Within r²SCAN, an O atom (bonded to 2 In, 1 Ga and 1 Zn; 2.26 Å from the defect) at an O vacancy holding one H (charge +1; as H on metal; the missing O was bonded to 2 In and 2 Ga; nearest metals Ga at 1.8 Å, Ga at 2.1 Å, In at 2.5 Å, In at 2.5 Å and Zn at 3.2 Å) in amorphous In-Ga-Zn-O (In:Ga:Zn = 4:2:3) (remark: not checked against measurements; a learned potential made the glass; without the cell's charged background, about 0.2 eV higher per unit of positive charge; with the core hole its sign may differ) is found to have an initial-state O 1s binding-energy shift (relative to its element's mean in the defect-free film) of 0.60 eV and an initial-state O 1s binding-energy shift (relative to the same atom without the defect) of 0.47 eV.
Within PBEsol on HSE06 geometries, the (N(O) + N(O)) complex in monoclinic HfO2 [P2_1/c] (charge +1, spin 1/2, on the O site with 3 Hf at a mean 2.08 Å and the O site with 3 Hf at a mean 2.08 Å, about C1 symmetry, nucleus: Hf with 6 O at 2.06 to 2.27 Å and 1 N at 2.20 Å, 3.01 Å from the atom with the most spin) (remark: the isotropic part lacks core polarization) is found to have an isotropic ¹⁷⁷Hf hyperfine coupling a of 90.9 MHz and an axial ¹⁷⁷Hf hyperfine coupling b (A∥ = a + 2b) of 6.22 MHz.
the gas-phase dissociation HONO → NO2 + H (parent molecule: nitrous acid) was studied in r2SCAN-D4//ωB97X-D3(BJ) (remark: not checked against measurements), where its bond dissociation energy at 0 K equals 2.96 eV.
the gas-phase dissociative electron attachment e⁻ + PtOCl → PtO + Cl⁻ was studied in ωB97M-V//ωB97X-D3(BJ) (remark: not checked against measurements; a ground state's spin is unsure; spin-contaminated), where its thermochemical threshold energy at 0 K equals -0.25 eV.
the surface reaction MoO2Cl2(ads) + Al(ads) → MoO2Cl(ads) + AlCl(ads) on Mo(321) was studied in rev-vdW-DF2 (remark: this method missed its lab check; the barrier may be too low, as DFT didn't follow the whole path), where its activation barrier from the separately adsorbed reactants equals 0.64 eV.
Within r2SCAN+rVV10, one H2 molecule on free-standing pristine monolayer 1H-MoSe2 (in the physisorbed state) is found to have a net spin moment of 0.00 μB.
Within HSE06, a vacancy of N in Si2N2O [Cmc21] (in its lowest form at each charge) (remark: the same atoms are lower as another defect; the supercell may bias an open shell's anisotropy; not checked against measurements) is found to have a change in formation energy at a hydrostatic volume change of -1.5% (charge 0) of -54 meV, a change in formation energy at a hydrostatic volume change of +1.5% (charge 0) of 48 meV, a change in formation energy at +2% biaxial strain in the (001) plane (charge 0) of -135 meV, a change in formation energy at -1% strain under uniaxial stress along [100] (charge 0) of -11 meV and a change in formation energy at +1% strain under uniaxial stress along [100] (charge 0) of 1 meV.
Within r2SCAN-D4/SMD//B3LYP-D4 with no outer waters, the aqueous equilibrium [Hf(OH)2(H2O)6]²⁺ + C2H4O2 ⇌ [Hf(C2H3O2)(OH)(H2O)4]²⁺ + 3 H2O (ligand, in any protonation state: acetate) (remark: not checked against measurements, and ωB97M-V/SMD's mean absolute error on binding constants is 8.1 log units) is found to have a log10 of the equilibrium constant at 25 °C of 5.6.
The reaction Ru(EtCp)(NC4H4) → Ru(EtCp)* + NC4H4* (Ru(EtCp)(NC4H4) = (ethylcyclopentadienyl)(pyrrolyl)ruthenium) at a full inhibitor layer of butanethiol (bound by BuSH → C4H9S* + ½ H2; 5.7 per nm²), less one molecule per cell, on clean Ru(0001) surface (cell footprint 1.57 nm², gas pressure set to 10 Pa) was studied in transition-state theory on rev-vdW-DF2//r2SCAN+rVV10 (remark: not checked against measurements; an unconfirmed saddle; the inhibitors move aside, over an unknown barrier; the top may be a constrained point on the way into the layer; with estimated vibrations), where its log10 of the net rate per site in s⁻¹, ignoring competing reactions (150 °C) equals -28.3, its log10 of the net rate per site in s⁻¹, ignoring competing reactions (250 °C) equals -23.1 and its log10 of the net rate per site in s⁻¹, ignoring competing reactions (350 °C) equals -20.7.
Within r2SCAN+rVV10, DMAC (AlMe2Cl) on bare NiAl(110) (coverage 1.08 × 10¹⁴ cm⁻², molecular state) (remark: this method missed its lab check; counts from the monomer, though the vapour can be largely dimers) is found to have an adsorption energy (negative if bound) of -1.27 eV.
An O atom (bonded to 3 Al at 1.76 to 1.93 Å; 4.4 Å from the defect's centre; 1.4 Å into the amorphous Al2O3 from the interface at the N face (000-1) of Al0.25Ga0.75N) at an O vacancy (charge +2; 1.1 Å into the amorphous Al2O3 from the interface at the N face (000-1) of Al0.25Ga0.75N) in a stack of Al2O3-covered Al0.25Ga0.75N(0001) was studied in HSE06 ΔSCF (remark: atoms' shifts narrowly missed their lab check; one small model of the interface; the glass has partly ordered; includes a wider rearrangement of the stack; not converged with the cell's size), where its core-level O 1s binding-energy shift (relative to the mean line inside the amorphous Al2O3 without the defect) equals 0.33 eV.
gaseous AlCl3 in the saturated vapor over solid AlCl3 (structure: layered, space group: C2/m, formula units per primitive cell: 2) was studied in r2SCAN+rVV10//rev-vdW-DF2 (remark: the same calculation in rev-vdW-DF2 missed its lab check on differences between like compounds; melting and decomposition are ignored), where its mole fraction (at the temperature where the vapor pressure is 1 Torr) equals 0.00095.
the gas-phase reaction WOF4(NCMe) → WOF4 + MeCN (NCMe: acetonitrile) was studied in ωB97M-V//PBE0-D3(BJ) (remark: this method missed its lab check), where its bond dissociation enthalpy at 298 K equals 74.1 kJ/mol, its Gibbs energy of reaction at 298 K and 1 bar equals 38 kJ/mol, its Gibbs energy of reaction at 500 K and 1 bar equals 11 kJ/mol and its Gibbs energy of reaction at 700 K and 1 bar equals -15 kJ/mol.
the intrinsic stacking fault (ISF) on (111) in random fcc Ag0.75Cu0.25 (unsegregated) was studied in r²SCAN (remark: rough), where its expansion normal to the fault equals 0.03 Å.
CH3OH* → CH2OH* + H* on Rh(111) precovered with 6.0 Cl/nm² (simulation cell of 1.01 nm² in the surface plane) was studied in RPBE//rev-vdW-DF2 (remark: any barrier to entering the layer is left out), where its energy of the transition state relative to the gas-phase reactant equals 1.02 eV.
An O atom (in C4H12NO3Si; bonded to H and O; donating an H bond to O) of the adsorbed product of the step O-SiMe2(NMe2)* + O3 → O-SiMe(NMe2)(CH2-OOOH)* (earlier: SiMe2(NMe2)2 binds at O-H and loses NMe2 as HNMe2) on α-cristobalite SiO2(101) with 4.9 single silanols per nm² (coverage 0.61 per nm²) was studied in r2SCAN ΔSCF on r2SCAN+rVV10 geometries (remark: not checked against measurements; the product may have lower forms; less sure, as electrons probably drifted into a level that the hole pulls down), where its core-level O 1s binding-energy shift (relative to O bonded to O in gaseous O3) equals -2.21 eV and its final-state (screening) part of the O 1s shift (relative to O bonded to O in gaseous O3) equals -1.27 eV.
1,2,4-triazole adsorbed on Si(100)-(2×1), with one OH and one H on each dimer, and every OH on the same side of the row (coverage 0.85 × 10¹⁴ cm⁻², molecular state) was studied in r2SCAN+rVV10, where its net Bader charge on the adsorbate equals 0.03 e and its vacuum level shift on adsorption equals 0.23 eV.
Within rev-vdW-DF2//PBE0-D3(BJ), the gas-phase reaction SiF(CH3)3 → SiF(CH2)(CH3) + CH4 (remark: not checked against measurements) is found to have a reaction enthalpy at 298 K of 220.1 kJ/mol.
Within PBEsol, a-Ta54C36N10 (rapidly cooled from the liquid state) (remark: some light atoms bonded to each other; one sample is partly crystalline; a learned potential made the glass) is found to have a density of states at the Fermi level of 0.36 states/(eV atom).
Within LAK on r2SCAN geometries, an H atom (of a hydroxyl; nearest O at 0.970 and 2.49 Å; its O has Zn at 2.04 Å (which has 4 O), Zn at 2.05 Å (4 O), In at 2.24 Å (6 O)) at interstitial H (charge +1; as a hydroxyl; nearest metals Zn at 2.5 Å, Zn at 2.5 Å, In at 2.8 Å, In at 2.9 Å and In at 3.1 Å) in amorphous In-Zn oxide (In:Zn = 1:1) (remark: such values missed their lab check, which had only other elements; a learned potential made the glass) is found to have a quadrupole coupling C_Q of ²H of 0.286 MHz and a field-gradient asymmetry η of 0.03.
Within r²SCAN, the monoclinic β polymorph of Ga2O3 (C2/m) with Ga-site Si doping (site fraction 4.17%, dopant density 1.6×10²¹/cm³) (neutral dopant in a periodic supercell, site coordinated by 4 O, undoped r2SCAN lattice parameters, C_s site symmetry, without SOC) (remark: the same calculation in HSE06 missed its lab check) is found to have a Fermi level above the valence band edge of 4.290 eV, a rise of the absorption edge of 1.338 eV, an optical effective mass of the electrons of 0.489 m_e and a unscreened plasma energy of 2.11 eV.
Within r2SCAN-D4//ωB97X-D3(BJ), the gas-phase dissociative electron attachment e⁻ + 4-MeC6H4NH2 → C7H7 (SMILES Cc1cc[c]cc1) + NH2⁻ (parent molecule: 4-methylaniline) (remark: not checked against measurements) is found to have a thermochemical threshold energy at 0 K of 3.64 eV.
an O vacancy in a stack of orthorhombic Hf0.5Zr0.5O2 between W(001) electrodes (7.5×10¹³ defects/cm² in orthorhombic Hf0.5Zr0.5O2, on sites bonded to 1 Hf and 2 Zr, 9.0 Å from the electrode's outermost atomic layer at interface 2) was studied in r²SCAN (remark: one site in one model; a lone defect's would differ; not checked against measurements), where its formation energy at the electrode's Fermi level (against O2 molecules) equals 6.54 eV, its scavenging energy to move this site's O into the electrode (negative if favourable) (between the electrode's inner atoms) equals 6.15 eV and its energy to move this site's O to the nearer interface (negative if favourable) equals 1.54 eV.
CCHCHCC(ads) on IrAl(110) with Al/Ir termination was studied in rev-vdW-DF2 (remark: this method missed its lab check), where its formation energy (against CH4(g) and H2(g)) equals 6.95 eV.
the gas-phase reaction Ir(hfac)(cod) → Ir(hfac) + cod (cod: 1,5-cyclooctadiene, hfac: hexafluoroacetylacetonato) was studied in PBE0-D3(BJ) (remark: not checked against measurements), where its bond dissociation enthalpy at 298 K equals 494.7 kJ/mol and its reaction entropy at 298 K and 1 bar equals 214 J/(mol K).
Within r²SCAN, interstitial O in amorphous In-Ga oxide (In:Ga = 1:1) (at a site where it rests at charge 0 as a peroxide ion, with O bonded to Ga at 1.93 Å, and O bonded to Ga at 1.87 Å, Ga at 1.91 Å) (remark: a learned potential made the glass; not checked against measurements, and a related check on crystals missed; a single hole may be bound too weakly; one site in one model) is found to have a transition level below conduction band (0/-1) of 0.88 eV, a transition level below conduction band (-1/-2) of 0.91 eV, a transition level above valence band (0/-1) of 0.72 eV and a transition level above valence band (-1/-2) of 0.69 eV.
the Σ37 (743)[-111] symmetric tilt grain boundary in bcc W was studied in PBEsol + Landauer transport (remark: the same calculation in r2SCAN missed its lab check; may depend on the cell's size), where its specific resistance equals 1.11 fΩ m², its mean electron reflection probability equals 50.5 % and its Landauer conductance per area equals 0.4553 ×10¹⁵ S/m².
A Zn(Ta) center in B-Ta2O5 was studied in DD-RSH-CAM (remark: not converged with the cell's size; the carriers may be the host's own; a charge may not be stable), where its transition level above valence band (+3/+2) equals 1.47 eV and its transition level below conduction band (+3/+2) equals 4.18 eV.
Ni_5 cluster on the clean α-Al2O3(0001) surface (prior to any reaction with the substrate) was studied in PBEsol (remark: the same calculation in r2SCAN+rVV10 missed its lab check; the flat form isn't level), where its energy of the heaped or upright form less the flat-lying form equals 0.48 eV.
Within r2SCAN on r2SCAN+rVV10 geometries, a free-standing (100) film of 4 cation layers cut from polar orthorhombic (Pca21) ZrO2 (polar axis c, with 2 × (O replaced by 2 F) on each face per 26 Å² cell) (remark: not checked against measurements) is found to have a surface energy (mean of both faces, relative to the crystal and free HF and H2O at 0 K) of -1.2 J/m², an energy relative to the bulk monoclinic (P21/c) phase and free HF and H2O at 0 K of -446.9 meV per cation, an energy of the crystal that it was cut from relative to the bulk monoclinic (P21/c) phase of 50.0 meV per cation, an energy change from the bare film (per O replaced by 2 F, taking up HF and giving off H2O, negative if favorable) of -2.509 eV and a magnitude of the difference between its faces' vacuum levels of 0.00 eV.
gaseous LaO(OH) (name: hydroxooxolanthanum) was studied in ωB97M-V without VV10//ωB97X-D3(BJ), where its dipole moment equals 6.72 D.
Within rev-vdW-DF2, an adlayer of NO on Si-terminated CoSi2(111) (1.12 nm² cell) (remark: not checked against measurements; the surface itself rearranges; lies above a mixture of thinner and denser layers in rev-vdW-DF2) is found to have a mean adsorption energy per adsorbate (negative if bound) (3.6 per nm²) of -1.92 eV and a mean adsorption energy per adsorbate (negative if bound) (5.4 per nm²) of -1.91 eV.